Simulation summary

## MoWC$_{2}$ (P-6m2), (11-20) facet, 7.2 Å thick layer
DFT (PBEsol) results
work function: 4.5 eV

## Al$_{2}$CuNiPt (P3m1), (11-20) facet, 4.1 Å thick layer
DFT (PBE) results
work function: 4.5 eV

## CoSi2, (111) film, about 12 Å thick
DFT-LDA results
work function: 5.2 eV

## Mo$_{3}$Nb$_{2}$ (C2/m), (100) facet, 6.5 Å thick layer
r²SCAN+SOC results
work function: 4.0 eV

## AgCo (R-3m), (10-10) facet, 5.5 Å thick layer
r2SCAN meta-GGA results
work function: 4.3 eV

## Au$_{3}$Pd, (111) surface slab, about 9 Å thick, with cadmium in place of the outermost gold
vdW-DF-cx results
work function: 4.4 eV

## rhombohedral bismuth (R-3m), (0001) facet, 11.6 Å thick layer
DFT-LDA results
work function: 4.5 eV
experimental value: Bi (R-3m): work function = 4.31 eV (298 K, photoelectric)

## Sr (Im-3m), (001) surface, 16.3 Å film
DFT (PBEsol) results
work function: 2.5 eV
experimental value: Sr (fcc, Fm-3m): work function = 2.59 eV

## TaVC2 (P4/mmm), (110) surface, 6.5 Å film
DFT (PBEsol) results
work function: 3.8 eV

## CoCrSi2 (P21), (001) surface, 13.6 Å film
DFT (PBEsol) results
work function: 4.0 eV

## Ti$_{2}$ZrN$_{2}$O (I4mm), (110) facet, 4.4 Å thick layer
r2SCAN meta-GGA results
work function: 2.4 eV

## η-AuSn4 (Ccce), (001) surface, 13.0 Å film
optB88-vdW results
work function: 4.3 eV